Compound  Space group  Case  Functional  Remark  Surface energy [J/m2]
tetragonal HfZr2Cu  P4/mmm, No. 123  (110)-oriented surface, t_film = 8.9 Å  optB88-vdW  doubtful: it includes the strain energy of another functional's geometry  1.83